{"formula": "monoclinic NaSbS2", "sg": "C2/c, No. 15", "xc": "derived from r²SCAN and from the RPA on the volume (on PBEsol's orbitals)", "RPA contraction [%]": 3.1}
{"formula": "Ag2PbP2O7", "sg": "P-1", "xc": "derived from r²SCAN and from the RPA on the volume (on r²SCAN's orbitals)", "RPA contraction [%]": 0.0}
{"formula": "CaAg4Ga2", "sg": "P42/mnm, No. 136", "xc": "derived from r²SCAN and from the RPA on the volume (on r²SCAN's orbitals)", "RPA contraction [%]": 0.8}
{"formula": "SrAg8Ga4", "sg": "I4/mmm, No. 139", "xc": "derived from r²SCAN and from the RPA on the volume (on r²SCAN's orbitals)", "RPA contraction [%]": 0.7}